LDA on r2SCAN+rVV10 geometries gives the short-circuited Pt/BaTiO3/Pt heterostructure (tetragonal P4mm film, all layers (001)-oriented) (17 cation planes thick, ending in BaO, fcc Pt strained to fit the film, abrupt single-domain model, with Pb in place of all the outermost cations at its top interface) (remark: not checked against measurements; such voltages were far off in lab checks, mostly with the wrong sign) a built-in voltage (top electron barrier minus bottom, at zero displacement field) of -0.15 V.